{"formula": "NaBi", "sg": "P63/mmc", "xc": "PBEsol", "average volume per atom [A^3/atom]": 29.7}
{"formula": "Mn3N2", "sg": "I4/mmm", "case": "+1.5% uniaxial strain along [001]", "xc": "PET-OMat-S (machine-learned potential)", "remark": "not the ground state", "average volume per atom [A^3/atom]": 9.8}
{"formula": "B₄HgO₇", "sg": "Cmcm, No. 63", "xc": "PBEsol", "average volume per atom [A^3/atom]": 8.4}
{"formula": "H₆SnTi", "sg": "Fm3̄m, No. 225", "xc": "LDA", "average volume per atom [A^3/atom]": 13.1}
{"formula": "OP₈Se₁₁", "sg": "P1, No. 1", "xc": "MACE-MPA-0+D3(BJ) (machine-learned potential)", "average volume per atom [A^3/atom]": 24.6}
{"formula": "ordered SnS₀.₂Te₀.₈", "sg": "Imm2, No. 44", "case": "at a pressure of 8 GPa", "xc": "PET-MAD-S 1.6 (machine-learned potential)", "average volume per atom [A^3/atom]": 27.0}
{"formula": "Al₄Cu₅Pt", "sg": "P3m1, No. 156", "case": "-3.6% biaxial strain parallel to (0001)", "xc": "PBEsol", "average volume per atom [A^3/atom]": 12.8}
{"formula": "Zr2TiMoSi4", "sg": "Pm", "xc": "PBEsol", "average volume per atom [A^3/atom]": 15.7}